First-principles data

| crystal | symmetry | system | theory | remark | calculated band gap [eV] | observed |
|---|---|---|---|---|---|---|
| K2YbCl4 | I4/mmm | - | DFT-PBEsol | - | 0.30 | - |
| BaGeAs2O8 | C2/m | +1% biaxial strain in the (001) plane | DD-r²SCANH | - | 6.92 | - |
| ordered AlAs<sub>0.2</sub>Sb<sub>0.8</sub> | R3m | at 6 GPa | HSEsol | - | 1.30 | - |
| SeTe<sub>2</sub>Zn<sub>3</sub> | Pmm2 | - | rev-vdW-DF2 | - | 0.67 | - |
| AsBaO<sub>8</sub>PZr | Cm | -2.4% biaxial strain in the (001) plane, other dimensions held | DFT (LDA) | - | 4.13 | - |
| Al<sub>4</sub>FeRu | Cmmm | - | TASK | doubtful: so small a gap may close between the k-points | 0.02 | - |
| ZnO | P63/m | - | hybrid DFT (HSE06) | - | 2.72 | ZnO (phase not stated): band gap = 3.37 eV (bulk literature value) |
| AsCsSTe | R3m | - | hybrid DFT (HSE06) | - | 1.47 | - |